SnLiAs(101̄1) (R3̄m, no. 166) (14.4 Å film) was studied in GAM, where its electron affinity equals 3.3 eV.
A 2D slab of MnS₂ was studied in DFT (r2SCAN), where its electron affinity equals 5.4 eV.
The (100) surface of Li2TlMnBr6 (P-1) (15.6 Å film) was studied in DFT (r2SCAN) (remark: doubtful: the cells may differ in a second way, such as a distortion that only some of them made, so their differences needn't come from the stated change), where its electron affinity equals 6.4 eV.
A 2D slab of AuAsTe (Pca2₁, no. 29) (2 layers) was studied in v2-sregTM, where its electron affinity equals 4.2 eV.
Within r²SCAN+rVV10, a sheet of AcFBrI (remark: doubtful) is found to have an electron affinity of 2.8 eV.
Within DFT (r2SCAN), the (110) surface of In2AlP3 (Cmc21) (8.0 Å film) is found to have an electron affinity of 3.6 eV.
GaYSe₂(112̄0) (R3̄m, no. 166) (4.0 Å film) was studied in DFT (PBEsol), where its electron affinity equals 3.2 eV.
Within DFT (PBEsol), Ca₃N₂(112̄0) (P3̄m1, no. 164) (9.6 Å film) is found to have an electron affinity of 2.2 eV.
Within N12, InCdRbCl₆(112̄0) (P312, no. 149) (6.7 Å film) is found to have an electron affinity of 4.0 eV.
Within hybrid DFT (HSE06), the (110) surface of SrSnO3 (Cmcm) (12.2 Å film) is found to have an electron affinity of 2.2 eV.
Sr₂CN₂F₂(112̄0) (P3̄m1, no. 164) (4.0 Å film) was studied in optB88-vdW, where its electron affinity equals 1.8 eV.
HgLiCsF₆(112̄0) (P312, no. 149) (10.9 Å film) was studied in DFT (PBEsol) (remark: doubtful: the cells may differ in a second way, such as a distortion that only some of them made, so their differences needn't come from the stated change), where its electron affinity equals 7.5 eV.
The (110) surface of NaAuC2 (P4/mmm) (5.3 Å film) was studied in PBEsol+D3, where its electron affinity equals 3.3 eV.
Within hybrid DFT (HSE06), α-IrLi₂O₃(010) (C2/m, no. 12) (8.4 Å film) (remark: doubtful: this k-mesh is coarse for a metal) is found to have an electron affinity of 5.0 eV.
Within DFT (r2SCAN), a (100)-oriented slab of ordered In₀.₅Ga₀.₅N (about 8 Å thick ({11-20} on the underlying hexagonal axes)) is found to have an electron affinity of 4.6 eV.
Within DFT-LDA, a 2D slab of MoWS₃Se (Pm, no. 6) (2 layers) (remark: doubtful) is found to have an electron affinity of 4.7 eV.
Within DFT (PBEsol), the (11-20) surface of Cd3S2Te (P3m1) (6.4 Å film) is found to have an electron affinity of 4.0 eV.
Within hybrid DFT (HSE06), SnVO₄(110) (I4₁md, no. 109) (6.9 Å film) (remark: doubtful) is found to have an electron affinity of 5.7 eV.
perovskite GaYO₃(100) (Pnma, no. 62) (11.1 Å film) was studied in r²SCAN+D3(BJ)-ATM, where its electron affinity equals 3.1 eV.
Within DFT-LDA, Al₂Cs₂P₂S(010) (C2/m, no. 12) (5.9 Å film) is found to have an electron affinity of 2.5 eV.
A 2D slab of Sn₂GeS₃ was studied in PBE0@PBE, where its electron affinity equals 2.6 eV.
Within HISS, a 2D slab of TlLiCl₄ (C2/m, no. 12) (2 layers) is found to have an electron affinity of 5.4 eV.
Within MGGAC, the (101) surface of CdTe (P42/mnm) (11.9 Å film) is found to have an electron affinity of 3.6 eV. Experiment gives CdTe (zinc blende, F-43m) an electron affinity of 4.28 eV (300 K).
Within rVV10, a 2D slab of ZrTeHI (R3m, no. 160) (1 layer) (remark: doubtful) is found to have an electron affinity of 3.0 eV.